* a-Si28.4P4.2O67.4: r²SCAN+rVV10 (remark: a learned potential made the glass; the cells have voids) dens. 2.22 g cm⁻³
* a-Zr19.7Al11.1Nb3.8O65.5: r²SCAN+rVV10 (remark: a learned potential made the glass) dens. 4.88 g cm⁻³
* a-Hf16Si13.6Al10.4O30N30: r²SCAN+rVV10 (remark: a learned potential made the glass) dens. 6.18 g cm⁻³
* amorphous In51Zn22Sn18Hf9 oxide: r²SCAN+rVV10 (remark: a learned potential made the glass) mass density ρm 6.896 g cm⁻³, elastic modulus (E) 107.615 GPa, average coordination number of the cations 5.455, average bond distance 2.106 Å, formation energy per atom (E_form) -1.944 eV atom⁻¹